a-In-Ta-O (In:Ta = 5:1) containing an H_i defect
functional: hybrid DFT (HSE06)
remark: a learned potential made the glass; probably too shallow; leaves out levels buried in the valence band
σ(occupied KS H level) over sites, q = -1: 0.21 eV